Simulation summary

Crystal  Symmetry  System  Method  Result
LaAgZn2Si  Imm2  -  PET-OMAD-S (machine-learned potential)  shear modulus (Hill average) 40.15 GPa; Young's modulus (Hill average) 104.1 GPa; Poisson's ratio (Hill average) 0.297; longitudinal speed of sound in a polycrystal 4.407 km/s; transverse speed of sound in a polycrystal 2.370 km/s; elastic Debye temperature 296.1 K
HfTiZr4Si4  P4/m  (001) in-plane biaxial strain of +1%  PET-OMat-S (machine-learned potential)  volume 18.3 Å³ per atom
Al6N2P3As  Cm  -  GGA-PBEsol  calculated smallest direct gap 0.277 eV
nickeline (nickel arsenide)  -  (0001) in-plane biaxial strain of +0.75%  WC  density of states within about 0.2 eV of the Fermi level 0.596 states/eV per atom; mean Fermi velocity 5.301 10⁵ m/s